## NbVO5 [P4/nmm]
HSE results
lattice parameter a: 6.736 angstrom
unit-cell parameter c: 4.153 angstrom
ρ: 3.944 g cm⁻³
nearest-neighbor distance averaged over all atoms: 1.706 angstrom
shortest Nb–neighbor distance in the first coordination shell: 1.741 angstrom
maximum distance from Nb to its first-shell neighbors: 1.988 angstrom

## GaInNAs [Pmn21]
PET-OMAD-S (machine-learned potential) results
formation energy: -0.15 eV/atom